Calculated properties

| formula | space group | system | method | remark | result |
|---|---|---|---|---|---|
| orthorhombic Pb2BiNbO6 (lead bismuth niobium oxide) | Pmm2 | - | LDA | doubtful | hole mass (harmonic mean over directions) 1.496 m_e |
| rhombohedral ordered GaP0.5Sb0.5 | R3m | cell parameters taken from In2PSb | HSE03 | - | calculated band gap 0.00 eV |